| Formula | Symmetry | Case | Method | Remark | Result |
|---|---|---|---|---|---|
| ordered In0.5Ga0.5P0.5As0.5 | P3m1 | (0001)-plane biaxial strain: +3% | GFN1-xTB (tight binding) | - | energy relative to the unstrained cell 15.91 meV/atom; mean in-plane stress, positive in tension 3.312 GPa |
| Pb6S5Se | P-3m1 | (0001)-plane biaxial strain: -2.4% | PBE | - | energy relative to the unstrained cell 8.103 meV/atom; mean in-plane stress, positive in tension -2.013 GPa |
| Tl3GeF7 | P4/mbm | (001)-plane biaxial strain: +1.6% | PBEsol | - | energy relative to the unstrained cell 0.537 meV/atom; mean in-plane stress, positive in tension 0.539 GPa |
| GaScO3 | R3c | +1.6% uniaxial deformation along [11-20] | PET-OMAD-S (machine-learned potential) | - | energy relative to the unstrained cell 1.777 meV/atom; uniaxial stress, positive in tension 3.403 GPa |
| ordered Ga0.5Al0.5N | P3m1 | [0001]–[1-100] shear strain: +4.5% | PET-OMAD-S (machine-learned potential) | - | energy relative to the unstrained cell 6.496 meV/atom; shear stress 4.222 GPa |
| h-BN | - | +1% uniaxial deformation along [1-100] | GFN1-xTB (tight binding) | - | energy relative to the unstrained cell 2.185 meV/atom; uniaxial stress, positive in tension 7.616 GPa |
| Na2MgSe2 | Ibam | +2.4% uniaxial deformation along [001] | PBEsol+D3(BJ) | - | energy relative to the unstrained cell 1.437 meV/atom; uniaxial stress, positive in tension 0.851 GPa |
| Ga4TeSe3 | P2/m | +3% biaxial strain in the (001) plane | PBE+D3(BJ) | - | energy relative to the unstrained cell 13.30 meV/atom; mean in-plane stress, positive in tension 2.657 GPa |
| CoCuGe2 | Pmn21 | +0.5% biaxial strain in the (100) plane | SevenNet-0 (machine-learned potential) | - | energy relative to the unstrained cell 0.101 meV/atom; mean in-plane stress, positive in tension 0.232 GPa |
| layered LiNiO2 | R-3m | (0001)-plane biaxial strain: +0.8% | PET-OMat-S (machine-learned potential) | - | energy relative to the unstrained cell 0.984 meV/atom; mean in-plane stress, positive in tension 2.236 GPa |
| Ca2AuAs | Fm-3m | -1.5% biaxial strain in the (110) plane | PBEsol | - | energy relative to the unstrained cell 3.922 meV/atom; mean in-plane stress, positive in tension -1.832 GPa |
| In4N2PSb | Cm | under biaxial strain of +2% in the (001) plane, other dimensions fixed | PET-OMat-S (machine-learned potential) | - | energy relative to the unstrained cell 7.691 meV/atom; mean in-plane stress, positive in tension 2.570 GPa |
| WS2 | - | freestanding sheet, strained +0.75% along both in-plane axes | GFN1-xTB (tight binding) | - | energy relative to the unstrained cell 1.432 meV/atom; mean in-plane stress, positive in tension 1.020 N/m |
| Pb3CdSn2S6 | Cmmm | (100)-plane biaxial strain: +0.75% | PBEsol | - | energy relative to the unstrained cell 1.175 meV/atom; mean in-plane stress, positive in tension 1.119 GPa |
| Ti2IrPdSi4 | Pm | -0.75% uniaxial strain along [010] | PET-OMat-S (machine-learned potential) | - | energy relative to the unstrained cell 0.219 meV/atom; uniaxial stress, positive in tension -0.670 GPa |
| CdGeN2 | P3m1 | (10-10)-plane biaxial strain: +3% | PBEsol | - | energy relative to the unstrained cell 17.23 meV/atom; mean in-plane stress, positive in tension 6.748 GPa |
| CoAuSi2 | Pmn21 | -1.2% uniaxial deformation along [100] | SevenNet-0 (machine-learned potential) | doubtful: it relaxed to a cell whose proportions differ from the given one's by over 8% | energy relative to the unstrained cell 0.314 meV/atom; uniaxial stress, positive in tension -0.589 GPa |
| HfSe2 | - | freestanding sheet, strained -0.5% along both in-plane axes | PBE | - | energy relative to the unstrained cell 0.695 meV/atom; mean in-plane stress, positive in tension -0.577 N/m |
| ZnGa6SiN8 | P-42m | [110]–[001] shear strain: +1.2% | GFN1-xTB (tight binding) | - | energy relative to the unstrained cell 0.338 meV/atom; shear stress 0.714 GPa |
| ordered Ga1.5Al0.5O3 | Cm | (001)-plane biaxial strain: +1.5% | PET-OMat-S (machine-learned potential) | - | energy relative to the unstrained cell 5.120 meV/atom; mean in-plane stress, positive in tension 5.034 GPa |
| Tl3VSe4 | I-43m | (001)-plane biaxial strain: -3% | PBEsol | - | energy relative to the unstrained cell 10.52 meV/atom; mean in-plane stress, positive in tension -1.962 GPa |
| Ti2NbN3 | Immm | (001)-plane biaxial strain: +2.25% | SevenNet-l3i5 (machine-learned potential) | - | energy relative to the unstrained cell 14.54 meV/atom; mean in-plane stress, positive in tension 10.30 GPa |
| Ta2VC3 | Immm | +0.75% biaxial strain in the (100) plane | PET-OMat-S (machine-learned potential) | - | energy relative to the unstrained cell 2.204 meV/atom; mean in-plane stress, positive in tension 4.348 GPa |
| VTi2ZrN4 | P2/m | (010)-plane biaxial strain: +2% | PET-OMat-S (machine-learned potential) | - | energy relative to the unstrained cell 11.25 meV/atom; mean in-plane stress, positive in tension 8.756 GPa |